Co3Ti2Si (P-3m1) | MS1 (remark: doubtful: it includes the strain energy of another functional's geometry) | heat of formation -0.68 eV per atom
ScS2 (C2/m) | GGA-PBEsol | heat of formation -1.63 eV per atom
TaSiAs (P3_112) | PET-OMat-S (machine-learned potential) | heat of formation -0.22 eV per atom
Nb2Os3Sn2 (R3m) | WC (remark: doubtful: it includes the strain energy of another functional's geometry) | heat of formation -0.03 eV per atom
AlGeNO2 (Imma) | r²SCAN | heat of formation -1.39 eV per atom
WTaMoNi5 (Cm) | PET-OMat-S (machine-learned potential) | heat of formation -0.04 eV per atom
Hf2Si6C7Ge (R3m) | PET-OMAD-S (machine-learned potential) | heat of formation 0.00 eV per atom
TiIr2Ge (Fm-3m) | GGA-PBEsol | heat of formation -0.40 eV per atom
Sc4AlSeS2 (P2/m) | vdW-DF2 | heat of formation -1.44 eV per atom
RuPt8 (I4/mmm) | MACE-MPA-0 (machine-learned potential) | heat of formation 0.00 eV per atom
Sn3CuNi2 (R-3c) | GGA-PBEsol | heat of formation -0.23 eV per atom
Li2WF6 (P312) | MS-B86bl (remark: doubtful: it relaxed to a cell whose proportions differ from the given one's by over 8%) | heat of formation -2.31 eV per atom
CoAu3Al4 (P-3m1) | GGA-PBEsol | heat of formation -0.32 eV per atom
La2Mn3ZnGe4 (P-4m2) | r²SCAN (remark: doubtful: it includes the strain energy of another functional's geometry) | heat of formation -0.55 eV per atom
Sr2CaCl6 (Immm) | rev-vdW-DF2 | heat of formation -2.66 eV per atom
VPdCoNi (Pmmm) | LDA | heat of formation -0.18 eV per atom
YCu3P2 (P-3m1) | r²SCAN | heat of formation -0.65 eV per atom
Hf4Pd2AgAu5 (I4mm), I4mm order with 40% unlike pairs | vdW-DF (remark: doubtful: it includes the strain energy of another functional's geometry) | heat of formation -0.54 eV per atom
LiZrNO (Pmmn) | RPA@r2SCAN (remark: doubtful: it includes the strain energy of another functional's geometry) | heat of formation -2.25 eV per atom
hexagonal Ni3Sn | RPA@r2SCAN | heat of formation -0.19 eV per atom [lab value: formation enthalpy = -97.3 kJ/mol (298 K)]
Ni6In2Sn4BiSb (P1) | PET-OMat-S (machine-learned potential) | heat of formation -0.18 eV per atom
Hf2Cu2PbSiAs2 (P-4m2) | GGA-PBEsol | heat of formation -0.35 eV per atom
Y3ScAl4O12 (Pm) | HSE | heat of formation -3.46 eV per atom
Mg3Cd2ZnTe6 (P-4m2) | PET-MAD-S 1.6 (machine-learned potential) | heat of formation -0.83 eV per atom
Pt2NiIrAl6 (P3m1) | r2SCAN+rVV10 | heat of formation -0.89 eV per atom
C6F6 (P2_1/c) | SCAN+rVV10 (remark: doubtful: it includes the strain energy of another functional's geometry) | heat of formation -0.95 eV per atom
BaCaHg2As2 (P-3m1) | r²SCAN | heat of formation -0.72 eV per atom
PdPt2CoGe2 (P-6m2) | LDA | heat of formation -0.25 eV per atom
TiSiO4 (titanium orthosilicate) (F-43m) | r²SCAN | heat of formation -3.09 eV per atom
KScSe2 (P4/mbm) | r²SCAN | heat of formation -1.53 eV per atom
LiLa2AuO2Te2 (P-4m2) | TM | heat of formation -2.13 eV per atom
Ti4Ru3Al (Pmmm) | MACE-MPA-0 (machine-learned potential) | heat of formation -0.64 eV per atom